Co3Ag [I4/mmm], (100) surface, 5.5 Å film by r²SCAN -> DOS within ~0.2 eV of EF 0.766 states/eV per atom, spin polarization near the Fermi level -60.13 %, largest local magnetic moment (spin contribution) 2.055 μ_B
Cd5HgS6 [Pm] by GGA-PBEsol -> enthalpy of formation -0.54 eV per atom
1T-TaS2 [P-3m1], two-dimensional structure, layer count 3 by PBE+D3(BJ) -> cleavage energy 0.62 J m⁻²
BaAg2GeSe4 [I222] by r2SCAN+D3(BJ)-ATM -> G_Hill 16.04 GPa, polycrystalline Young's modulus (Hill) 42.39 GPa, Voigt-Reuss-Hill Poisson ratio ν_VRH 0.321, longitudinal wave speed cL in a polycrystal 3.241 km s⁻¹, polycrystalline transverse sound velocity 1.663 km s⁻¹, θD^el 185.9 K
GaAlN2 [P3m1], (11-20) surface, 7.9 Å film by GGA-PBEsol -> computed band gap Eg 2.15 eV
HfTiN [Cmmm], (010) surface, 7.5 Å film by GGA-PBE -> surface energy σ 2.55 J m⁻²
NiPd(001) slab [Pmmn], 5.4 Å thick by GGA-PBE -> E_vac − EF 4.68 eV
InAu2Lu [Fm-3m], Zn dopant on an Au site (Zn_{Au}), on 1 of 16 sublattice sites by PET-OMat-S (machine-learned potential) -> substitution energy 0.89 eV
AlFeMo(100) slab [I4mm], 7.1 Å thick by GGA-PBEsol (remark: doubtful) -> mean nearest-neighbour (NN) spacing 2.427 Å, distance between the top and bottom atomic planes of the slab 5.748 Å, shortest interatomic distance d_min 2.338 Å
monoclinic Ag2CO3(001) slab, 5.0 Å thick by SevenNet-l3i5+D3(BJ) (machine-learned potential) -> surface energy σ 0.54 J m⁻²
diamond cubic Si [Fd-3m], substitutional Ga dopant (Ga_{Si}), on 1 of 32 sublattice sites by GGA-PBE (remark: doubtful) -> mean dopant-site bond length (CN = 4) 2.422 Å
Al12Mo(001) slab [Im-3], 7.5 Å thick by GGA-PBEsol -> mean nearest-neighbour (NN) spacing 2.675 Å, distance between the top and bottom atomic planes of the slab 6.297 Å, shortest interatomic distance d_min 2.642 Å
Mo3TaS8 [P-6m2], Cl dopant on a S site (Cl_{S}) (site 1 of 4), on 1 of 24 sublattice sites by rev-vdW-DF2 (remark: doubtful) -> DOS within ~0.4 eV of EF 0.134 states/eV per atom
Ga3P2Sb [P3m1] by GGA-PBE -> DOS within ~0.4 eV of EF 0.052 states/eV per atom
ZrHf2Se2S4, two-dimensional structure by r²SCAN -> electron affinity χ 5.10 eV
rutile SnO2(001) slab, 9.6 Å thick by vdW-DF-cx -> ionization potential (IP) 6.67 eV [measured: SnO2 (P42/mnm): ionisation energy = 7.9 eV]
Si2CGe [R3m] by GGA-PBE -> V/N 15.3 Å³/atom
NbAlMg4O8 [I-4], neutral Mg monovacancy (V_{Mg}), 28 atoms/cell by SCAN -> computed largest energy gap near the Fermi level 3.281 eV, computed HOMO-LUMO gap 0.901 eV
FeKSe2 [C2], neutral Se monovacancy (V_{Se}), 32-atom supercell, referenced to the pure elements by GGA-PBEsol -> formation enthalpy 2.13 eV
AlInPSb [R3m], Ge dopant on a Sb site (Ge_{Sb}), 14.3% Ge doping by GGA-PBEsol -> DOS within ~0.4 eV of EF 0.134 states/eV per atom
Ti3MoSi4 [Pmmm], neutral Mo-on-Ti antisite (site 3 of 3), under -1.5% of biaxial strain in the (010) plane (on the ordered crystal's own axes), 32-atom cell by optB86b-vdW -> DOS within ~0.4 eV of EF 0.631 states/eV per atom
AlGa2In3P6 [Pm] by PET-OMat-S (machine-learned potential) -> longitudinal wave speed cL in a polycrystal 5.366 km s⁻¹, polycrystalline transverse sound velocity 3.010 km s⁻¹, θD^el 348.1 K
Sn3PbSe4, sheet by MACE-MPA-0 (machine-learned potential) -> mixing enthalpy ΔH_mix with respect to SnSe and PbSe in the same 2D structure -0.757 meV per atom
Cd3F2Br3Cl [Fmm2] by GGA-PBEsol -> mean Cl–neighbor distance (3 nearest neighbors) 2.625 Å
Pb3MgAg4Pt4 [Pmm2] by MACE-MPA-0 (machine-learned potential) -> Γ-point frequency of the computational cell's topmost phonon branch 210.6 cm-1
ZrMoS4 [P-6m2], As dopant on a S site (As_{S}) (next to 3 Mo), on 1 of 16 sublattice sites by rev-vdW-DF2 (remark: doubtful: it includes the strain energy of another functional's geometry) -> substitution energy 1.59 eV
Sn5SiGe6 [P31m] by GFN1-xTB (tight binding) -> V/N 27.2 Å³/atom
GaLaBaO4 [P212121] by GGA-PBEsol (remark: doubtful: it includes the strain energy of another functional's geometry) -> enthalpy of formation -2.86 eV per atom
ordered Si0.5Sn0.5(11-20) slab [P3m1], film thickness: 4.2 Å, termination: H by GGA-PBEsol -> z_max − z_min of the non-H nuclei in the slab 2.087 Å, closest contact distance among atoms other than hydrogen 2.334 Å
BP [P-6m2], two-dimensional structure, layer count 2 by LDA (VWN) -> computed band gap Eg 0.72 eV [measured: bulk BP (adamantine, F-43m): band gap = 2.0 eV (300 K)]
ordered Cd0.25Zn0.75O [P3m1], neutral Zn monovacancy (V_{Zn}) (site 1 of 3), 32 atoms/cell by GGA-PBEsol -> net magnetic moment of the simulation cell (spin only) 0.000 μ_B, largest local magnetic moment (spin contribution) 0.000 μ_B
Ag3PS4 [Pmn21] by r²SCAN -> enthalpy of formation -0.28 eV per atom